DFT results

Formula & Space group & System & Theory & Remark & Result & experiment \\
\hline
tetragonal Ba-La-Bi compound BaLaBi & I4/mmm, #139 & (100) slab, 9.9 Å thin film & r²SCAN+D4+SOC & - & density of states within about 0.2 eV of the Fermi level 1.158 states/eV per atom & - \\
tetragonal Pt-Cu compound Pt$_8$Cu & I4/mmm, #139 & Ni$_{Pt}$ (next to 2 Cu and 10 Pt), 4.17% Ni substitution & DFT (PBEsol) & doubtful & net spin moment of the cell 0.834 μB & - \\
hexagonal hafnium nitride (Hf$_3$N) & P6$_3$22, #182 & Ne$_{i}$[0], supercell size: 24 atoms & r2SCAN meta-GGA & - & largest shift of a host atom 0.132 Å & - \\
monoclinic hafnium zirconium vanadium selenide (Hf$_2$Zr$_2$VSe$_{10}$) & C2/m, #12 & two-dimensional crystal, thickness 1 layer & r2SCAN meta-GGA & - & net magnetic moment 0.08 μB per atom & - \\
Zr8Al3In & Imm2 & - & MACE-MPA-0 (machine-learned potential) & - & bulk modulus 106 GPa & - \\
monoclinic platinum tantalum selenide (PtTa$_2$Se$_6$) & C2/m, #12 & - & rVV10 & - & formation energy -0.62 eV per atom & - \\
monoclinic zirconium platinum nickel germanide (Zr$_2$PtNiGe$_4$) & Pm, #6 & Sb$_{Ge}$ (next to 2 Ni and 1 Pt), substituted fraction x = 1/16 & HSE06 hybrid DFT & - & density of states within about 0.4 eV of the Fermi level 0.391 states/eV per atom & - \\
tetragonal Y-Cu-Al-Ga compound YCu$_4$AlGa & I$\bar{4}$m2, #119 & - & DFT-LDA & - & computed band gap 0.00 eV & - \\
tetragonal Ir-Rh-Al compound Ir$_2$RhAl$_3$ & P4/mmm, #123 & V$_{Ir}$[0], 24-atom supercell, referenced to the pure elements & r2SCAN meta-GGA & - & formation energy 1.93 eV & - \\
orthorhombic Sc-Hf-Ni compound ScHfNi & Pnma, #62 & (001) slab, 15.3 Å thin film & r2SCAN meta-GGA & - & density of states within about 0.2 eV of the Fermi level 0.789 states/eV per atom & - \\
tetragonal Ti-W-Ru compound Ti$_4$WRu$_3$ & P4/mmm, #123 & - & PBEsol+DMFT & - & largest lasting moment of a d shell in the paramagnet 0.049 μB; largest instantaneous moment of a d shell 1.579 μB & - \\
tetragonal PdS & - & Mg$_{Pd}$ (site 2 of 3), substituted fraction x = 1/16 & r²SCAN+rVV10 & - & computed widest gap near the Fermi level 0.272 eV; computed gap between filled and empty levels 0.272 eV & PdS (P42/m): band gap 1.6 eV (approximate, n-type) \\
orthorhombic GaInNAs & Pmc2$_1$, #26 & Si$_{N}$, substituted fraction x = 1/8 & DFT-LDA & doubtful: it includes the strain energy of another functional's geometry & substitution energy 2.51 eV & - \\
orthorhombic indium gallium antimonide (In$_4$Ga$_3$Sb$_7$) & Imm2, #44 & V$_{Ga}$[0] (site 3 of 3), 28-atom supercell, referenced to the pure elements & optPBE-vdW & doubtful: it includes the strain energy of another functional's geometry & formation energy 1.74 eV & - \\
monoclinic Zr-Fe-Zn compound Zr$_6$FeZn & C2/m, #12 & V$_{Zn}$[0], 32-atom supercell, referenced to the pure elements & r2SCAN meta-GGA & - & formation energy 1.39 eV & - \\
trigonal Ta-Nb compound Ta$_2$Nb & P$\bar{3}$m1, #164 & (10$\bar{1}$0) slab, 16.1 Å thin film & SCAN & - & work function 3.93 eV & - \\
hexagonal Zr-Cu-Sn compound ZrCuSn & P6$_3$mc, #186 & (11$\bar{2}$0) slab, 8.8 Å thin film & DFT (PBEsol) & - & density of states within about 0.2 eV of the Fermi level 0.671 states/eV per atom & - \\
orthorhombic Mn & Cmcm, #63 & (010) slab, 13.7 Å thin film & optB86b-vdW & - & work function 4.85 eV & Mn (I-43m): work function 4.08 eV (photoelectric) \\
W2SSeTe2 & P3m1 & neutral W vacancy (next to 3 S and 3 Se), supercell size: 24 atoms & r2SCAN meta-GGA & doubtful: the moment doesn't fit the electron count, so bands are partly filled on this k-mesh & net spin moment of the cell 0.554 μB; largest spin moment on one atom 0.056 μB & - \\
tetragonal cobalt zinc germanide (Co$_2$ZnGe) & P4/mmm, #123 & (110) slab, 8.0 Å thin film & v2-sregTM & - & work function 4.86 eV & - \\
IrO2 & Pa-3 & - & DFT-LDA & - & density of states within about 0.4 eV of the Fermi level 0.614 states/eV per atom & - \\
tetragonal Pt-Ni-Au compound Pt$_3$Ni$_2$Au & P4/mmm, #123 & (110) slab, 5.8 Å thin film & r2SCAN meta-GGA & - & density of states within about 0.2 eV of the Fermi level 1.026 states/eV per atom; spin polarisation near the Fermi level -43.52 %; largest spin moment on one atom 1.128 μB & - \\
rhombohedral Al$_2$PAs & R3, #146 & C$_{P}$ (site 1 of 2), substituted fraction x = 1/8 & HSE06 hybrid DFT & doubtful: it includes the strain energy of another functional's geometry & substitution energy 2.79 eV & - \\
trigonal strontium zinc fluoride (SrZn$_2$F$_6$) & P$\bar{3}$1m, #162 & - & DFT (PBEsol) & doubtful & hole mass (harmonic mean over directions) 4.888 m_e & - \\
hexagonal Y-Zn-Sn compound YZnSn & P6$_3$/mmc, #194 & Lu$_{Y}$ (next to 6 Zn), substituted fraction x = 1/12 & rev-vdW-DF2 & - & density of states within about 0.4 eV of the Fermi level 0.204 states/eV per atom & - \\
rhombohedral Cu-Al compound Cu$_4$Al$_3$ & R$\bar{3}$, #148 & Cu$_{Al}$[0], supercell size: 28 atoms & DFT (PBEsol) & - & density of states within about 0.4 eV of the Fermi level 0.190 states/eV per atom & - \\
monoclinic TiGeO$_4$ & C2/m, #12 & - & DFT (PBEsol) & - & volume 10.9 Å³ per atom & - \\
orthorhombic perovskite ScYO$_3$ & - & (001) slab, 10.8 Å thin film & HSE06 hybrid DFT & - & computed smallest direct gap 4.985 eV & - \\
monoclinic scandium zinc tin silicide (Sc$_6$Zn$_6$SnSi$_2$) & C2/m, #12 & - & r2SCAN meta-GGA & - & density 5.214 g/cm³; mean distance to the nearest neighbour 2.641 Å; lattice constant a 7.677 Å; lattice constant b 13.15 Å; lattice constant c 5.291 Å; β of the conventional cell 93.86 ° & - \\
monoclinic La-Pd compound La$_3$Pd$_4$ & P2$_1$/m, #11 & V$_{La}$[0] (7-fold site), in the lanthanum-rich limit, using a cell of 28 atoms & N12 & doubtful: it includes the strain energy of another functional's geometry & formation energy 3.08 eV & - \\
triclinic B$_4$TeSe$_3$S$_4$ & P1, #1 & - & HSE06+D3 & - & mean distance from Te to its nearest neighbour 2.117 Å & - \\
monoclinic Zr$_4$Se$_3$Te$_5$ & Pm, #6 & - & DFT-LDA & - & density of states within about 0.4 eV of the Fermi level 0.286 states/eV per atom & - \\